Simulation summary

Task: estimate the r²SCAN result for As1 Cd1 F1 O2 [P4/nmm].
Answer: bulk modulus 54 GPa

Task: estimate the r²SCAN+rVV10 result for Be3 Mo4 S11 [P-6].
Answer: density 3.72 g/cm³, energy above competing phases 120 meV/atom and cohesive energy 4.82 eV/atom